First-principles data

| Compound | Symmetry | System | Functional | Calculated band gap E_g [eV] | experiment |
|---|---|---|---|---|---|
| Li2IrSi3 | P63/mmc | (10-10) surface, 4.3 Å film | HSE06 hybrid DFT | 0.00 | bulk Li2IrSi3 (phase not stated): band gap 0 eV (a metal, no gap) |
| Ba2Zn2PBiO | P1 | - | r2SCAN meta-GGA | 0.48 | - |